{"formula": "Cu2O", "sg": "Pn-3m", "case": "Be_Cu, dopant: Be, 3.12%", "xc": "r2SCAN", "unit-cell edge length a [Å]": 4.231, "mean dopant-site bond length (CN = 2) [Å]": 1.520, "lattice volume change on a per-atom basis [%]": -1.052}
{"formula": "Fe", "case": "(0001) slab, approximately 8 Å thick, with In on the outermost Fe sites", "xc": "HSE06", "electronic density of states near the Fermi level (within about 0.2 eV) [states/eV per atom]": 0.323, "DOS spin polarization near EF [%]": -25.08, "maximum spin magnetic moment on a single atom [μ_B]": 2.853}
{"formula": "In(0 0 1) surface", "sg": "P4132", "case": "6.0 Å thick layer", "experiment": "In (tetragonal, In type, I4/mmm): work function 4.08 eV", "xc": "HSE06", "work function Φ [eV]": 3.96}
{"formula": "CsRbMgCrH6", "sg": "P3m1", "xc": "HSE06", "remark": "doubtful: two programs disagree under PBEsol", "maximum spin magnetic moment on a single atom [μ_B]": 1.596}
{"formula": "Sn6Au2Pd(1 0 0) surface", "sg": "C2/m", "case": "20.2 Å thick layer", "xc": "HSE12s", "electronic density of states near the Fermi level (within about 0.2 eV) [states/eV per atom]": 0.392}
{"formula": "SnHfSe2Te2", "sg": "P-3m1", "case": "Sn_Hf^×, 24-atom supercell, referenced to the pure elements", "xc": "rev-vdW-DF2", "remark": "doubtful: it includes the strain energy of another functional's geometry", "formation enthalpy [eV]": 2.72}
{"formula": "In2Sc2La2O", "sg": "I4/mmm", "case": "V_O^×, 35-atom supercell, referenced to the pure elements", "xc": "HSE06", "remark": "doubtful: it includes the strain energy of another functional's geometry", "formation enthalpy [eV]": 6.28}
{"formula": "Ba2N(10-11) surface", "sg": "R-3m", "case": "10.1 Å thick layer", "xc": "HSE06", "work function Φ [eV]": 1.95}
{"formula": "Ca8Sr4Ba(1 0 0) surface", "sg": "C2/m", "case": "12.6 Å thick layer", "xc": "PBEsol", "nearest-neighbor distance averaged over all atoms [Å]": 3.825, "film thickness (nucleus to nucleus) [Å]": 12.07, "smallest interatomic separation [Å]": 3.691}
{"formula": "LaGa2Si2", "sg": "P-3m1", "case": "Sb substituting for Si, 1 in 18", "xc": "vdW-DF3-opt2", "electronic density of states near the Fermi level (within about 0.4 eV) [states/eV per atom]": 0.398}
{"formula": "Mn", "sg": "Cmcm", "case": "H_i^×, supercell size: 24 atoms", "xc": "HSE12s", "electronic density of states near the Fermi level (within about 0.4 eV) [states/eV per atom]": 0.679}
{"formula": "Zn2Mg2CsAs3", "sg": "Pmmm", "case": "V_Mg^×, 32-atom supercell, referenced to the pure elements", "xc": "r2SCAN", "formation enthalpy [eV]": 3.00}
{"formula": "Nb5Se2", "sg": "I4/mmm", "case": "two-dimensional (2D) nanosheet, 2-layer-thick film", "xc": "r2SCAN", "electronic density of states near the Fermi level (within about 0.2 eV) [states/eV per atom]": 0.700}
{"formula": "Ni2Fe2Mn(0001) surface", "sg": "R-3m", "case": "8.0 Å thick layer", "xc": "r2SCAN", "electronic density of states near the Fermi level (within about 0.2 eV) [states/eV per atom]": 0.953, "DOS spin polarization near EF [%]": -62.89, "maximum spin magnetic moment on a single atom [μ_B]": 3.773}
{"formula": "YSi3", "sg": "I4/mmm", "case": "W substituting for Y (17-fold site), 1 in 8", "xc": "r2SCAN", "electronic density of states near the Fermi level (within about 0.4 eV) [states/eV per atom]": 0.363}
{"formula": "B2 AlRu", "sg": "Pm-3m", "xc": "optB88-vdW", "electronic density of states near the Fermi level (within about 0.4 eV) [states/eV per atom]": 0.760}